Calculated properties

| formula | space group | case | functional | remark | substitution energy [eV] |
|---|---|---|---|---|---|
| trigonal Zr₅Te₆ | P3̄m1 | Nb dopant on a Zr site (site 1 of 4), substituted fraction x = 1/15 | MS1 | doubtful: it includes the strain energy of another functional's geometry | 1.60 |
| Mg3CdSe4 | P-43m | As substituting for Se, 1 in 16 | r2SCAN-L | doubtful: it includes the strain energy of another functional's geometry | 2.89 |
| trigonal Hf₂NbC₃ | P3̄m1 | Zr dopant on a Nb site, substituted fraction x = 1/4 | DFT-PBEsol | - | -0.56 |
| trigonal Ga₆P₅As | P31m | Sn dopant on a P site (site 2 of 2), substituted fraction x = 1/15 | DFT-PBEsol | - | 2.05 |
| HgSbP | P3m1 | S substituting for P, 1 in 24 | DFT-PBEsol | - | -0.34 |
| rhombohedral Zr₂B | R3̄m | C dopant on a B site, substituted fraction x = 1/8 | PET-OMAD-S (machine-learned potential) | - | 1.18 |
| double perovskite barium lutetium tantalate | - | Mo dopant on a Ta site, substituted fraction x = 1/4 | DFT-HSE06 | doubtful: it includes the strain energy of another functional's geometry | 4.20 |
| trigonal Hf₃Ta₂S₃Se₇ | P3m1 | F dopant on a S site (site 2 of 3), substituted fraction x = 1/9 | HSE06+D3(BJ) | doubtful: it includes the strain energy of another functional's geometry | -1.22 |